DFT results

orthorhombic W$_2$CrAl [No. 71] / r²SCAN / electric field gradient V$_{zz}$ at W 17.3 ×10²¹ V/m² / EFG asymmetry parameter η at the W site 0.23 / electric field gradient V$_{zz}$ at Cr -4.41 ×10²¹ V/m² / EFG asymmetry parameter η at the Cr site 0.12 / absolute value of eQV_zz/h at the chromium nucleus 16.0 MHz / frequency of the uppermost Cr NQR line 8.02 MHz
hexagonal Sc$_4$SiN$_2$S [No. 187] / r²SCAN / electric field gradient V$_{zz}$ at Si -9.28 ×10²¹ V/m² / EFG asymmetry parameter η at the Si site 0.00 / electric field gradient V$_{zz}$ at N 0.16 ×10²¹ V/m² / EFG asymmetry parameter η at the N site 0.00 / absolute value of eQV_zz/h at the nitrogen nucleus 0.081 MHz / frequency of the uppermost N NQR line 0.061 MHz
orthorhombic LaAu$_3$Al$_3$ [No. 59] / r²SCAN / electric field gradient V$_{zz}$ at La -5.65 ×10²¹ V/m² / EFG asymmetry parameter η at the La site 0.24 / absolute value of eQV_zz/h at the lanthanum nucleus 28.1 MHz / frequency of the uppermost La NQR line 5.99 MHz
Ca3Ir4Ge13 [Pm-3n] / r²SCAN / electric field gradient V$_{zz}$ at Ca 2.85 ×10²¹ V/m² / EFG asymmetry parameter η at the Ca site 0.00 / absolute value of eQV_zz/h at the calcium nucleus 2.81 MHz / frequency of the uppermost Ca NQR line 0.602 MHz
triclinic Ta$_2$Nb$_6$V [No. 2] / r²SCAN / electric field gradient V$_{zz}$ at Ta -1.41 ×10²¹ V/m² / EFG asymmetry parameter η at the Ta site 0.79 / absolute value of eQV_zz/h at the tantalum nucleus 108 MHz / frequency of the uppermost Ta NQR line 21.7 MHz / electric field gradient V$_{zz}$ at V -0.43 ×10²¹ V/m² / EFG asymmetry parameter η at the V site 0.29
hexagonal LaYMg$_6$ [No. 187] / r²SCAN / electric field gradient V$_{zz}$ at La 4.67 ×10²¹ V/m² / EFG asymmetry parameter η at the La site 0.00 / absolute value of eQV_zz/h at the lanthanum nucleus 23.3 MHz / frequency of the uppermost La NQR line 4.99 MHz / electric field gradient V$_{zz}$ at Y 2.96 ×10²¹ V/m² / EFG asymmetry parameter η at the Y site 0.00
tetragonal Ca$_2$Au$_7$Zn [No. 115] / r²SCAN / electric field gradient V$_{zz}$ at Ca 2.71 ×10²¹ V/m² / EFG asymmetry parameter η at the Ca site 0.13 / absolute value of eQV_zz/h at the calcium nucleus 2.68 MHz / frequency of the uppermost Ca NQR line 0.572 MHz / electric field gradient V$_{zz}$ at Zn 1.46 ×10²¹ V/m² / EFG asymmetry parameter η at the Zn site 0.00
orthorhombic La$_2$Zn$_5$Sn [No. 63] / r²SCAN / electric field gradient V$_{zz}$ at Sn -7.93 ×10²¹ V/m² / EFG asymmetry parameter η at the Sn site 0.34
orthorhombic C$_2$H$_{12}$N$_6$O$_6$S$_2$Zn [No. 43] / r2SCAN+rVV10 / electric field gradient V$_{zz}$ at Zn -2.68 ×10²¹ V/m² / EFG asymmetry parameter η at the Zn site 0.98 / absolute value of eQV_zz/h at the zinc nucleus 7.92 MHz / frequency of the uppermost Zn NQR line 2.10 MHz / electric field gradient V$_{zz}$ at C 2.86 ×10²¹ V/m² / EFG asymmetry parameter η at the C site 0.05
orthorhombic MgZn$_3$ [No. 59] / r²SCAN / electric field gradient V$_{zz}$ at Mg 0.32 ×10²¹ V/m² / EFG asymmetry parameter η at the Mg site 0.52 / absolute value of eQV_zz/h at the magnesium nucleus 1.55 MHz / frequency of the uppermost Mg NQR line 0.443 MHz
MgTi4Te8 [R-3m] / r2SCAN+rVV10 / electric field gradient V$_{zz}$ at Mg 0.06 ×10²¹ V/m² / EFG asymmetry parameter η at the Mg site 0.00 / absolute value of eQV_zz/h at the magnesium nucleus 0.287 MHz / frequency of the uppermost Mg NQR line 0.086 MHz
monoclinic Ba$_6$Ge$_2$ON [No. 14] / r2SCAN+rVV10 / electric field gradient V$_{zz}$ at Ge 2.65 ×10²¹ V/m² / EFG asymmetry parameter η at the Ge site 0.72 / absolute value of eQV_zz/h at the germanium nucleus 12.6 MHz / frequency of the uppermost Ge NQR line 2.01 MHz / electric field gradient V$_{zz}$ at O -0.25 ×10²¹ V/m² / EFG asymmetry parameter η at the O site 0.37